Computed values

- AuAgBeGeS4 in I-4, #82: DFT (PBEsol) volume 19.1 Å³/atom
- ordered InSe0.75S0.25 in R3m, #160: DFT-LDA volume 27.4 Å³/atom